Calculated properties

Crystal & Symmetry & System & Method & Remark & Result \\
\hline
gaseous IrCp(CO)⁻ & - & doublet, anion of: carbonyl(cyclopentadienyl)iridium & ωB97X-D3(BJ) & - & ZPE 2.469 eV \\
α-Si3N4 & - & iron dopant on a silicon site (Fe_Si), 6c Wyckoff site, 4 N neighbors, mean distance 1.74 Å & DD-RSH-CAM & - & nearest-neighbor Fe-N distance (charge state +2) 1.87 Å; off-center displacement of Fe (charge state +2) 0.08 Å; nearest-neighbor Fe-N distance (charge state +1) 1.88 Å; off-center displacement of Fe (charge state +1) 0.08 Å; nearest-neighbor Fe-N distance (charge state 0) 1.87 Å; off-center displacement of Fe (charge state 0) 0.10 Å \\
Si & - & platinum-tin pair (Pt_Si–Sn_Si), overall spin moment 0 μB when the defect charge is 0, 1 μB when it is -1 & DD-r²SCAN + one-dimensional multiphonon theory with HSE06 coupling & the spin is unsure; from an extrapolated curve; such values missed their lab check badly, and real capture can be far faster & electron trapping cross-section at 300 K, direct multiphonon mechanism, trap charge 0 before capture 3e-15 cm² \\
substitutional nitrogen impurity (N_O) in an amorphous oxide of In and Zn in the atomic ratio 5:1 & - & O site, original bond lengths 1.93 Å (Zn), 2.10 Å (In), 2.14 Å (In), Fermi energy at the CBM, relative to ½N2 and ½O2 & r²SCAN & a learned potential made the glass; not checked against measurements, and a related check on crystals missed; a single hole may be bound too weakly; one site in one model & E^f (q = 0) 4.48 eV \\
a-HfO2 (6.7 OH/nm²) & - & full inhibitor layer of pyrrole (bound by pyrrole + OH* → C4H4N* + H2O), in-plane cell area 1.19 nm², areal density of 3.3 molecules/nm² & r²SCAN+rVV10 & this method missed its lab check on layers' densities and losses; one patch of a glass that a learned potential made; the full layer is unfavourable at 200 °C and 100 Pa & reaction energy per molecule, averaged over the layer 0.45 eV; reaction energy for reinstating the most weakly bound molecule in the layer 0.48 eV \\
AlHI2* → AlHI* + I* on the Al-terminated θ-CuAl2(001) surface & - & - & harmonic transition-state theory on r²SCAN+rVV10//rev-vdW-DF2 & the same calculation in rev-vdW-DF2 missed its lab check on barriers & log10 of the rate constant of the forward reaction in s⁻¹ at 200 °C 9.5; log10 of the rate constant of the forward reaction in s⁻¹ at 300 °C 10.0; log10 of the rate constant of the forward reaction in s⁻¹ at 400 °C 10.4; log10 of the backward rate constant in site⁻¹ s⁻¹ at 300 °C and unit coverages 9.5; log₁₀ of the surface reaction probability per collision from the gas phase at 300 °C 0.0 \\
GaAs & - & titanium dopant on a gallium site (Ti_Ga), lowest-energy configuration for each charge state & HSE06 & - & ΔV_rel (q = +1, EF = EV) 5.3 Å³; relaxation volume for q = +1, EF at the CBM 24.1 Å³; strain derivative of the defect formation energy, dE_f/dε, for biaxial tension in the (001) plane, q = +1, EF at the VBM -27 meV/%; first derivative of the defect formation energy with respect to tensile strain, [110] uniaxial stress, q = +1, Fermi level pinned at the top of the valence band -13 meV/% \\
gaseous SiH & - & name: silylidyne radical & r²SCAN-D4//ωB97X-D3(BJ) & - & adiabatic ionization energy 8.20 eV \\
β-Ga2O3 & C2/m & germanium-oxygen pair (Ge_Ga–O_i), lowest-energy configuration for each charge state & r²SCAN & its two charges lie on unlike sites or axes; not checked against measurements & charge-state transition level (+/-) referenced to the VBM 1.73 eV; pressure coefficient of the (+1/-1) charge transition level with respect to the valence band edge 12 meV/GPa; d(EC − ET)/dp, +1/-1 level 34 meV/GPa \\
amorphous In-Ga-Zn oxide (In:Ga:Zn = 2:1:1) & - & H atom (neighbours In at 1.88 Å (which has 4 O), In at 2.19 Å (5 O); nearest O at 2.73 and 2.89 Å) at an O vacancy holding one H (charge +1; as H on metal; the missing O was bonded to 4 In; nearest metals In at 2.0 Å, In at 2.3 Å, In at 2.5 Å, In at 2.7 Å and In at 3.6 Å) & LAK on r²SCAN geometries & such values missed their lab check, which had only other elements; a learned potential made the glass & C_Q(²H) 0.044 MHz; electric field gradient asymmetry parameter 0.35 \\
gaseous GaMe2(NSi2H6) & - & name: (disilylamido)dimethylgallium & ωB97M-V//ωB97X-D3(BJ) & - & Ga 4p contribution to the orbital occupied by the extra electron at the optimized anion geometry 49 %; Ga 4s contribution to the orbital occupied by the extra electron at the optimized anion geometry 18 %; C 2p contribution to the orbital occupied by the extra electron at the optimized anion geometry 9 %; H 1s contribution to the orbital occupied by the extra electron at the optimized anion geometry 6 %; excess-electron MO fraction outside the free atoms' occupied AO shells (optimized anion) 8 %; root-mean-square (RMS) radius of the orbital occupied by the extra electron in the geometry-optimized anion 2.2 Å \\
α-cristobalite SiO2(101) surface with 4.9 single silanol groups per nm² & - & C atom (in C10H26HfN3; bonded to 3 H and C; one of 5 alike) of the adsorbed product of the step O-Hf(NEt2)3* → O-Hf(NHEt)(NEt2)2* + CH2=CH2 (earlier: Hf(NEt2)4 binds at O-H and loses NEt2 as HNEt2), adsorbed at a surface density of 0.61 × 10¹⁴ per cm² & r²SCAN ΔSCF on r²SCAN+rVV10 geometries & not checked against measurements; the product may have lower forms & core-level C 1s binding-energy shift (relative to C bonded to 3 H and C in gaseous Hf(NEt2)4) -0.06 eV; initial-state part of the C 1s shift (relative to C bonded to 3 H and C in gaseous Hf(NEt2)4) 0.47 eV; final-state (screening) part of the C 1s shift (relative to C bonded to 3 H and C in gaseous Hf(NEt2)4) -0.53 eV \\
a layer of atomic H on the Al-terminated Al3Ta(110) surface & - & 10.0 H atoms/nm² & BEEF-vdW on rescaled rev-vdW-DF2 geometries & the same calculation in rev-vdW-DF2 missed its lab check on pure metals & mean adsorption energy per H atom (H taken from gaseous ½ H2, negative if exothermic) -0.02 eV \\
clean Ru(0001) & - & H2 adsorbed on a full inhibitor layer of bis(dimethylamino)dimethylsilane (bound by SiMe2(NMe2)2 → SiC6H17N2* + ½ H2; 1.9 per nm²), A = 1.57 nm² per cell & RPBE//r²SCAN+rVV10 & r2SCAN+rVV10 missed its lab check on layers' densities and losses; the reference surface relaxed to a lower form & molecular ΔE_ads (negative for binding) 0.12 eV \\
CF2O(ads) → CFO(ads) + F(ads) on the Cu(111) surface & - & - & optB88-vdW//rev-vdW-DF2 & not checked against measurements & ΔE of reaction with adsorbates at infinite separation -0.39 eV \\
TiN & Fm-3m & Ni migration by the vacancy mechanism, on N's site, paired with a vacancy of N & PBEsol on r²SCAN geometries & not checked against measurements; activation energies built on it missed their lab check & 3D migration barrier 2.72 eV; E_saddle,max (solute hops) − E_min (solute–vacancy pair) 1.45 eV \\
Ag_Te defect in a free-standing 2H-MoTe2 monolayer & - & - & HSE06 & a lower bound, as the guest's own compounds aren't counted; not checked against measurements & formation energy of the neutral defect under Mo-rich conditions, with μ_Ag referenced to fcc Ag 2.04 eV; formation energy of the neutral defect under Te-rich conditions, with μ_Ag referenced to fcc Ag 2.54 eV \\
hydrogenated amorphous silicon carbide (SiC:H) with 42% H (modelled as Si40C44H60) & - & reaction Si-H + HF → Si-F + H2 of one molecule with one Si-H bond, at one 1.5 Å bond picked for a low product, with the attacked Si bonded to 1 H and 3 C, and the leaving H to 1 Si & PBE0-D3(BJ) on r²SCAN+rVV10 geometries & barely checked against measurements; the glass is a bond-switching model; probably about 0.2 eV too low, to judge by coupled cluster on molecules & ETS (vs. free gas + empty glass) 1.22 eV; barrier to reaction from the molecule's energetically most favourable state beside the bond 1.58 eV \\
amorphous InGaZnO4 of low density (5.53 g/cm³) & - & O atom (bonded to 2 Ga and 1 Zn; to 3 Ga and 1 Zn without the defect; 3.39 Å from the defect) at an O vacancy (charge +2; the missing O was bonded to 2 Ga and 1 Zn; nearest metals Ga at 1.8 Å, Zn at 2.0 Å, Ga at 2.1 Å, Ga at 3.3 Å and Ga at 3.7 Å) & LAK on r²SCAN geometries & such values missed their lab check; a learned potential made the glass & oxygen-17 quadrupolar coupling C_Q 4.79 MHz \\
cleavage of the Si–O bond by NH3 in water for the SiF3-OSi(OH)3 cluster model of SiO2 & - & 3 extra explicit H2O, [etchant] = 1 M, associative pathway & PBE0-D3(BJ)/SMD//B3LYP-D4 & this method missed its lab check & maximum Gibbs energy rise from the reactants or any on- or off-path minimum to a later transition state at 25 °C 72.9 kJ mol⁻¹; log10 of the pseudo-first-order Eyring rate constant per bond in s⁻¹ at 25 °C and 1 mol/L etchant 0.0 \\
the gas-phase ion-pair formation e⁻ + EtNH2 → C2H5⁺ + NH2⁻ + e⁻ & - & parent molecule: ethylamine & CCSD(T)//ωB97X-D3(BJ) & not checked against measurements & thermochemical threshold Eth(0 K) 10.93 eV \\
electron-impact ion-pair formation from gas-phase Mo(CO)4(NH3) producing Mo(CO)3(NH3)⁻ and CO⁺ & - & - & B2GP-PLYP-D3(BJ)//ωB97X-D3(BJ) & not checked against measurements & thermochemical threshold Eth(0 K) 14.81 eV \\
the gas-phase dissociation MoH3 → MoH2 + H & - & - & ωB97M-V//ωB97X-D3(BJ) & not checked against measurements & bond dissociation energy (BDE) at 0 K 2.46 eV \\
non-crystalline In-Ga oxide of metal composition In:Ga = 1:2 & - & O atom (bonded to 3 Ga; 3.72 Å from the defect) at an O vacancy holding two H (charge 0; as two H on metals; the missing O was bonded to 1 In and 2 Ga; nearest metals Ga at 1.9 Å, In at 2.4 Å, In at 3.1 Å, Ga at 3.3 Å and Ga at 3.4 Å) & HSE06 on r²SCAN geometries & such values missed their lab check; a learned potential made the glass; includes a lasting rearrangement of the glass & oxygen-17 quadrupolar coupling C_Q 4.58 MHz \\